First-principles data

crystal, symmetry, case, method, electron-phonon coupling λ
WC-type RuB, -, spin-orbit: if heavy, linear response in r²SCAN, 0.24
tetragonal ScTi4N5, "I4/mmm, No. 139", -, linear response in PBEsol, 0.67
MgNb6In2, I4/mmm, spin-orbit: if heavy, linear response in r²SCAN, 0.82
monoclinic Ti4NbO5, "C2/m, No. 12", spin-orbit: if heavy, linear response in r²SCAN, 0.83